With r2SCAN+rVV10, we obtain for a free-standing (-111) film of 6 cation layers cut from monoclinic (P21/c) Hf0.5Zr0.5O2 (Hf and Zr in alternate planes, bare, doped with 2 Sc for Hf and 1 O vacancy per 44 Å² cell, dopants in the second cation layer) (remark: this method missed its lab check; includes a move of the O vacancy to the surface) an energy of segregation from the centre of the film (negative if favourable) of -0.368 eV per Sc.